{"formula": "the reaction Ru(C2H5)Cp(CO)2(g) + 16/3 O3(g) → Ru(s) + 9 CO2(g) + 5 H2(g)", "xc": "ωB97M(2) with measured sublimation enthalpies", "remark": "the same calculation in ωB97M-V missed its lab check", "enthalpy of reaction at 298 K [eV]": -43.37}
{"formula": "reaction IrH(PF3)4(g) + 23/2 H2O(g) → Ir(s) + 23/4 O2(g) + 4 PH3(g) + 12 HF(g)", "xc": "ωB97M-V with measured sublimation enthalpies", "remark": "this method missed its lab check", "enthalpy of reaction at 298 K [eV]": 36.89}
{"formula": "reaction 3 Rh(CH2CHCH2)(CO)2(g) + 8 SiH2I2(g) → Rh3Si4(s) + 4 SiI4(g) + 3 CH3CHCH2(g) + 6 CO(g) + 13/2 H2(g)", "xc": "CCSD(T) with measured sublimation enthalpies and rev-vdW-DF2's formation energy of the solid", "enthalpy of reaction at 298 K [eV]": -6.06}
{"formula": "reaction 6 Al(C2H5)3(g) + 1/2 [ScBr3]2(g) → Al3Sc(s) + 3 Al(C2H5)2Br(g) + 6 C2H4(g) + 6 C2H6(g)", "xc": "ωB97M-V with measured sublimation enthalpies and rev-vdW-DF2's formation energy of the solid", "remark": "this method missed its lab check", "enthalpy of reaction at 298 K [eV]": 0.66}
{"formula": "the reaction 2 Ni(Me-amd)2(g) + SiH2Cl2(g) → Ni2Si(s) + 3 HMe-amd(g) + CH3NCCH2(g) + HCN(g) + 2 HCl(g)", "case": "HMe-amd: N,N'-dimethylacetamidine, Me-amd: N,N'-dimethylacetamidinate", "xc": "ωB97M-V with measured sublimation enthalpies and rev-vdW-DF2's formation energy of the solid", "remark": "this method missed its lab check", "enthalpy of reaction at 298 K [eV]": 0.01}
{"formula": "reaction Co(iPr-amd)2(g) + 4 SiH3Cl(g) → CoSi2(s) + 2 CH3CCH(g) + 2 SiCl2(g) + 4 CH3CN(g) + C2H4(g) + 11 H2(g)", "case": "iPr-amd: N,N'-diisopropylacetamidinate", "xc": "ωB97M-V with measured sublimation enthalpies and rev-vdW-DF2's formation energy of the solid", "remark": "this method missed its lab check", "enthalpy of reaction at 298 K [eV]": 10.25}
{"formula": "reaction Rh(Me-amd)(CO)2(g) → Rh(s) + 1/2 CH3NC(CH3)NCH2(g) + HCN(g) + 2 CO(g) + CH4(g)", "case": "Me-amd: N,N'-dimethylacetamidinate", "xc": "ωB97M-V with measured sublimation enthalpies", "remark": "this method missed its lab check", "enthalpy of reaction at 298 K [eV]": 1.04}
{"formula": "deposition of solid Mo from gaseous MoO2I2 and SiH4 by MoO2I2 + 2 SiH4 → Mo + 2 SiO + 3 H2 + 2 HI, with all other species gaseous", "xc": "ωB97M(2) with measured sublimation enthalpies", "remark": "the same calculation in ωB97M-V missed its lab check", "enthalpy of reaction at 298 K [eV]": 2.45}